- wurtzite gallium mononitride, interstitial hydrogen paired with substitutional phosphorus on the nitrogen site, charge -1, Cs symmetry: RPBE at r²SCAN's lattice defect bond length d_H-Ga (shortest) 1.649 Å